Computed values

Q: What does r2SCAN+rVV10 give for Cu3Ge2Sb5 (R-3m)?
A: The volume is 23 Å³/atom.